First-principles data

At the BEEF-vdW on rescaled rev-vdW-DF2 geometries level, Pd in place of one Al atom in the top plane of the Al-terminated θ-CuAl2(001) surface (Pd relaxes off the site) (remark: the same calculation in rev-vdW-DF2 missed its lab check on pure metals) shows a Pd_Al defect formation energy with chemical potentials from solid Pd and solid Al of -0.86 eV and an energy of segregation from the corresponding site 4.7 Å deep to this site (negative if favorable) of -0.06 eV.
According to rev-vdW-DF2, the band of the O-H stretch of weakly hydrogen-bonded OH bonded to two Zn (the lower in wavenumber of 2 such; one mode per cell) at the reacting site before the step O-MoO2Cl* + H2O → O-MoO2(OH)* + HCl (earlier: MoO2Cl2 binds at O-H and loses Cl as HCl) on a-InGaZnO4 terminated by OH at an areal density of 6.9 nm⁻² (A_cell = 1.2 nm²) (remark: not checked against measurements; one small patch, and a learned potential made the glass) has an IR intensity per cell with the field normal to the surface of 6.4 km/mol.
According to HSE06 on r2SCAN geometries, an O atom (bonded to 2 In and 1 Ga; 3.28 Å from the defect) at interstitial H (charge +1; as a hydroxyl; nearest metals Ga at 2.5 Å, In at 2.6 Å, Ga at 2.7 Å, In at 2.9 Å and Ga at 2.9 Å) in amorphous multicomponent oxide with In, Ga and Zn cations in a mole ratio of 2:3:1 (remark: such values missed their lab check; a learned potential made the glass) has a ¹⁷O quadrupole coupling C_Q (eQV_zz/h) of 5.82 MHz.
According to DLPNO-CCSD(T)/CBS//B3LYP-D4 plus ωB97M-V/SMD solvation, the aqueous Si(SiH3)2(OH)-H + OH⁻ reaction (Si-H cleavage, Si cluster model) (associative attack at 1 molar etchant, with 3 more water molecules included explicitly) (remark: this method missed its lab check; rough, as its top isn't a saddle) has a log10 of the per-bond transition state theory rate in s⁻¹ at 25 °C in 1 M etchant of 1.5.
At the LAK on r2SCAN geometries level, a Ga atom (neighbours O at 1.87, 1.89 and 1.91 Å; nearest metal Zn at 3.00 Å; 3.12 Å from the defect) with the most spin in its sphere at an O vacancy holding one H (charge 0; as H on metal; the missing O was bonded to 3 Ga; nearest metals Ga at 1.8 Å, Ga at 2.1 Å, Ga at 2.3 Å, Zn at 2.8 Å and Ga at 3.1 Å) in amorphous multicomponent oxide with In, Ga and Zn cations in a mole ratio of 1:4:1 (remark: not checked against measurements; a learned potential made the glass; the isotropic part lacks core polarization; this form is never the stable one in HSE06) shows an isotropic ⁶⁹Ga hyperfine interaction A_iso of 4472 MHz, a smallest-magnitude principal value of the ⁶⁹Ga hyperfine tensor of 4387 MHz, a gallium-69 principal hyperfine parameter A of intermediate magnitude of 4389 MHz and a ⁶⁹Ga hyperfine principal value (largest in magnitude) of 4641 MHz.
According to G0W0@ωB97X-D3(BJ)//ωB97X-D3(BJ), gaseous TeMe(SH) (name: methyl(sulfanyl)tellurium) (remark: not checked against measurements) has a binding energy of the occupied level numbered 2 from the HOMO, degenerate sets counted once of 9.6 eV, a binding energy of the occupied level numbered 3 from the HOMO, degenerate sets counted once of 11.1 eV, a binding energy of the occupied level numbered 4 from the HOMO, degenerate sets counted once of 11.9 eV, a binding energy of the occupied level numbered 5 from the HOMO, degenerate sets counted once of 14.0 eV, a binding energy of the occupied level numbered 6 from the HOMO, degenerate sets counted once of 14.9 eV and a binding energy of the occupied level numbered 7 from the HOMO, degenerate sets counted once of 18.5 eV.
At the PBEsol ΔSCF on r2SCAN geometries level, the Mg-F pair (Mg_Ga–F_N) in α-gallium nitride (charge -1, atom: N with 3 Ga at 1.88 to 1.92 Å and 1 Mg at 2.02 Å, 2.0 Å from the defect) (remark: such values missed their lab check) shows a change in nitrogen 1s binding energy from its perfect-crystal value of -1.12 eV.
According to optB88-vdW//rev-vdW-DF2, the reaction CH3CH2I* → C2H5* + I* on Mo(110) precovered with 10.7 O per nm² (1.12 nm² cell) (remark: not checked against measurements; the layer has a lower arrangement that the search missed) has a ΔrE for separately adsorbed species of -1.25 eV.
According to r2SCAN ΔSCF on r2SCAN+rVV10 geometries, an F atom (bonded to B) of intact adsorbed BF3 on F-terminated amorphous HfO2 (6.7 F nm⁻²) (coverage = 0.84/nm2) (remark: not checked against measurements; one small patch, and a learned potential made the glass; the surface is metastable, as it has a lower form) has a chemical shift ΔEb of the fluorine 1s binding energy relative to fluorine bonded to boron in BF3 vapour of -3.02 eV, a F 1s BE shift, initial-state part (reference: F bonded to B in gas-phase BF3) of -1.49 eV and a screening contribution to the F 1s binding energy shift with respect to F bound to B in gaseous BF3 of -1.53 eV.
According to LAK + Landauer transport, the nickel-containing Σ = 3 (111)[1-10] symmetrical tilt (coherent twin) boundary in face-centred cubic Al (substitutional (Al replaced), solute loading 1.21 atoms per nm²) (remark: the same calculation in r2SCAN missed its lab check on pure metals' clean boundaries; the solute hardly binds there; the solute's site lies off the boundary plane; may not be converged) has a solute contribution to the specific grain boundary resistance of 0.008 fΩ m², an area-specific resistance of 0.142 fΩ m², a mean electron reflection probability of 16.3 % and a specific Landauer conductance (per unit area) of 1.148 ×10¹⁵ S/m².
At the r2SCAN on HSE06 geometries level, the Ti-C pair (Ti_In–C_O) in bixbyite indium oxide (charge +2, spin 1/2, on the In site with 6 O at a mean 2.19 Å, about C1 symmetry, nucleus: Ti with 5 O at 1.97 to 2.07 Å and 1 C at 1.99 Å, part of the defect, 1.99 Å from the atom with the most spin) (remark: transition-metal guests' couplings missed their lab check; in a test radical the isotropic part was over 25% off the all-electron value) shows a ⁴⁷Ti Fermi contact term a_iso of 4.08 MHz and a ⁴⁷Ti anisotropic hyperfine coupling b (A∥ = a + 2b) of 1.08 MHz.
According to LAK on r2SCAN geometries, a Ga atom (bonded to 5 O; 2.77 Å from the defect) at an O vacancy holding two H (charge +2; as one H on metal and a hydroxyl; the missing O was bonded to 3 Ga; nearest metals Ga at 1.8 Å, Ga at 1.8 Å, Ga at 2.5 Å, Ga at 3.3 Å and Ga at 3.4 Å) in a-Ga-Zn-O (cation ratio Ga:Zn = 5:1) (remark: such values missed their lab check; a learned potential made the glass) has a C_Q(⁷¹Ga) of 22.6 MHz.
According to ωB97M-V/SMD//B3LYP-D4, the aqueous cleavage of the In-O bond of In(OH)2(H2O)-OSn(OH)3 (a cluster model of an oxide of In, Ga, Zn or Sn, such as IGZO or ITO) by H2O2 (keeping its O-O bond) (3 extra explicit H2O, [etchant] = 1 M, incoming ligand coordinates to the metal first) (remark: this method missed its lab check; the metal has fewer neighbors than in many solids, so may react far more easily than its film; the metal may hold too few waters; ωB97M-V's barriers on metals are below measured ones; forms with a further bridge, which can be much lower, were left out) has a free energy of activation ΔG_act (25 °C, max. rise from reactants or any prior minimum) of 52.2 kJ mol⁻¹ and a log10 of the per-bond transition state theory rate in s⁻¹ at 25 °C in 1 M etchant of 3.6.
According to HSE, As on Se's site in Ge4SeS3 (space group P-1) (an ordered alloy) (remark: not checked against measurements) has a (-1/0) defect level above the top of the valence band of 0.30 eV and a (-1/0) defect level below the bottom of the conduction band of 1.33 eV.
According to HSE06 (partly with r2SCAN force constants) + T-matrix and Boltzmann transport, Mn incorporated on the Ga sublattice (Mn_Ga) in corundum-type gallium oxide (charge state +1, 3 unpaired electrons, free-carrier scattering neglected, defect concentration 1 × 10²⁰ cm⁻³, directionally averaged) (remark: the same calculation in r2SCAN missed its lab check on dopants that give free carriers; the defect's scattering is probably a little low; leaves out scattering by the defect's spin or reorientation) has a lattice thermal conductivity at 300 K with defect scattering from force-constant changes only of 14.2 W/m·K.
According to r2SCAN+rVV10//rev-vdW-DF2, WOF3 adsorbed on Si-terminated tetragonal WSi2(112) precovered with 12.1 O per nm² (1.24 nm² cell) (remark: the same calculation in rev-vdW-DF2 missed its lab check on clean surfaces; the surface itself rearranges; the layer rearranges into a higher form than its reference, and a lower one may exist; may include a further rebuilding of the surface) has an Ead (negative = bound) of -2.41 eV.
According to HSE, a Ga vacancy near the SiO2/GaN interface, polar faces (3.3 Å into GaN from interface 1, Ga-face GaN (0001) / SiO2, 4-fold N coordination) (remark: one site in one model; one charge is only metastable; the defect moves or rebonds away from this site; not converged with the cell's size; this method missed its lab check) has an ε_vert(+4→+3) − E_VBM(GaN) of 0.65 eV, a relaxation energy after the vertical transition from charge +4 to +3 of 0.86 eV and a mass-weighted displacement ΔQ between charge states +4 and +3 of 2.6 amu^½ Å.
According to transition-state theory on rev-vdW-DF2//r2SCAN+rVV10, the reaction O-BF2* + H2O → O-BF(OH)* + HF (co-reactant's ligand exchange; following O-H* + BF3 → O-BF2* + HF; the grafted B is bonded to one O of the surface) on α-cristobalite SiO2(101) slab with 4.9 single Si–OH groups per square nanometer of surface (lateral cell size 1.63 nm²) (remark: r2SCAN+rVV10 missed its lab check on barriers; the products lie above the transition state) has a lg(k/s⁻¹) for passage over the barrier from the adsorbed state at 300 °C of 7.0 and a lg(k/s⁻¹) for passage over the barrier from the adsorbed state at 400 °C of 7.8.
According to RPBE//r2SCAN+rVV10, the ligand transfer F* + SiCl4 → Cl* + SiFCl3, which hands Cl to a top Al atom (originally bonded to 5 F) on α-AlF3(01-12) at its fivefold site (1.92 nm² cell) (remark: not checked against measurements) has a most strongly bound state energy found, relative to the isolated reactants of -0.12 eV.
According to r2SCAN+rVV10, an O atom (bonded to H and P; one of 2 alike) of intact adsorbed BuPO3H2 on adsorbate-free Ru (0001) facet (coverage = 0.63/nm2) has a r(O-H) of 0.99 Å, a r(O-P) of 1.57 Å and a perpendicular height above the outermost heavy atom of the adsorbate-free substrate of 3.3 Å.
According to r2SCAN on r2SCAN+rVV10 geometries, the reaction Ge-Ge + HF → Ge-F + H-Ge of one molecule with one Ge-Ge bond in amorphous phase of GeSe (search over bonds of this kind, lowest result) (remark: the same calculation in r2SCAN+rVV10 missed its lab check on reaction energies; a learned potential made the glass) has an energy of reaction from the separated gas molecule and glass, negative when energetically favored of -0.13 eV.
At the rev-vdW-DF2 level, an ordered monolayer of the alcohol C10H5F17O (R-OH → RO* + H*, R = 1H,1H,2H,2H-perfluorodecyl, H* on a surface anion) on anatase-type TiO2 with a clean exposed (101) plane (remark: not checked against measurements; a small difference, which magnifies errors; at one density or more, protons moved, so the layer isn't quite the equation's product) shows a reaction energy ΔEr per molecule inserted into the monolayer (from 2.07 to 2.58 molecules/nm², negative if downhill) of -2.1 eV and a reaction energy ΔEr per molecule inserted into the monolayer (from 2.58 to 3.45 molecules/nm², negative if downhill) of -1.5 eV.
At the TASK on r2SCAN geometries level, Te-substituted GaP (F-43m, P-site dopant fraction 6.25%, dopant concentration 1.5×10²¹ cm⁻³) (neutral dopants arranged periodically, fixed undoped r2SCAN cell, without spin-orbit interaction) (remark: not checked against measurements) shows a doping-induced valence band edge shift (aligned at the host cores) of -0.059 eV, a band-unfolding weight of the VBM state of 99 %, a Te character at the top of the valence band of 7.0 %, a CBM energy of the doped crystal relative to the pristine CBM, after alignment at the host cores of -0.204 eV, a spectral weight retained by the conduction band edge of 83 % and a proportion of the CBM wavefunction residing on Te of 4.5 %.
According to PBE0-D3(BJ)//ωB97X-D3(BJ), the gas-phase dissociative ionization e⁻ + AsMe2(tBu) → AsMe(tBu) + CH3⁺ + 2 e⁻ (remark: not checked against measurements) has a 0 K thermochemical limit for the reaction of 12.69 eV.